Computed values

| compound | symmetry | system | method | remark | result |
|---|---|---|---|---|---|
| Mo | Im-3m | Be on Mo's site | GGA-PBEsol | this method missed its lab check | isotropic elastic dipole (positive for lattice expansion) -8.5 eV |
| interstitial N2 in a-InGaZnO with In:Ga:Zn = 2:1:3 | - | site beside a cavity, molecular N2 when q = 0, no metal–N bond at either end, n-type limit with E_F at the CBM, vs. N2 gas | DD-PBE0 | a learned potential made the glass; not checked against measurements; without dispersion; one site in one model | defect formation energy E^f[X^q] for q = 0 0.89 eV |
| ZnInGaO4 | No. 160 | substitutional Sn on the Ga site, ordered structure, +1 charge state, defect concentration 1×10²⁰ cm⁻³, electron-phonon scattering neglected | r²SCAN + T-matrix and Boltzmann transport | this method missed its lab check on dopants that give free carriers; the defect's scattering is probably a little low; the real, disordered material conducts heat much less well | average inverse relaxation time for phonon-defect scattering at 0.5 THz 0.0057 ns⁻¹; average inverse relaxation time for phonon-defect scattering at 1 THz 0.10 ns⁻¹; average inverse relaxation time for phonon-defect scattering at 1.5 THz 0.63 ns⁻¹; average inverse relaxation time for phonon-defect scattering at 2 THz 2.4 ns⁻¹; average inverse relaxation time for phonon-defect scattering at 3 THz 26 ns⁻¹; average inverse relaxation time for phonon-defect scattering at 4 THz 29 ns⁻¹ |
| the reaction Rh(C2H4)2(Cp)* → Rh(cyclo[CCHCHCHCH])(C2H4)2* + H* on Rh(111) precovered with 1.3 (Cp) per nm² | - | 1.57 nm² cell | harmonic transition-state theory on RPBE//rev-vdW-DF2 | may be too fast, as any rise to the separated fragments isn't counted; the reactant is unbound in this method, so this means little | log10 k_f(200 °C) in s⁻¹ 8.4; log10 k_f(300 °C) in s⁻¹ 9.2; log10 k_f(400 °C) in s⁻¹ 9.8 |
| single Cu adatom on 4H-SiC(0001), with one H on each top Si atom | - | - | transition-state theory on HSE06//r²SCAN+rVV10 with r²SCAN+rVV10's prefactor | the same calculation in r2SCAN+rVV10 missed its lab check on barriers; only a scale, as the barrier is under 3 kT | surface-diffusion hop rate per path, lowest-barrier direction, 25 °C 6.7e+11 s⁻¹; surface-diffusion hop rate per path, lowest-barrier direction, 100 °C 7.8e+11 s⁻¹; surface-diffusion hop rate per path, lowest-barrier direction, 250 °C 9.1e+11 s⁻¹; surface-diffusion hop rate per path, lowest-barrier direction, 400 °C 1e+12 s⁻¹ |
| gaseous Cu(MeCp) | - | - | PBE0-D3(BJ) | - | total dipole moment 2.22 D; ε_HOMO -5.44 eV; calculated ε_LUMO − ε_HOMO 3.32 eV; zero-point correction 288.9 kJ mol⁻¹; standard entropy S° at 298 K 350 J/(mol K); harmonic wavenumber of the strongest infrared band 768 1/cm |
| gas-phase reaction MoO2(acac)2 → MoO2(CH3C(O)CHC(CH2)O) + Hacac | - | Hacac: acetylacetone (enol), acac: acetylacetonate | transition-state theory on PBE0-D3(BJ) with Lindemann falloff | the same calculation in ωB97M-V missed its lab check on main-group rates; the saddle lies below the separated products | log10 of the rate constant in s⁻¹ at 300 °C in 100 Pa of N2 -2.9 |
| gas-phase ion-pair formation e⁻ + CH2OMe → CH3OCH⁺ + H⁻ + e⁻ | - | parent molecule: methoxymethyl radical | B2GP-PLYP-D3(BJ)//ωB97X-D3(BJ) | not checked against measurements | reaction threshold energy from thermochemistry at 0 K 11.04 eV |